Simulation summary

According to PET-OMAD-S (machine-learned potential), In2Ga2PSb3 (P3m1) has a wavenumber of the lowest-lying optical phonon at the Brillouin zone centre (negative if imaginary) of 26.75 cm^-1.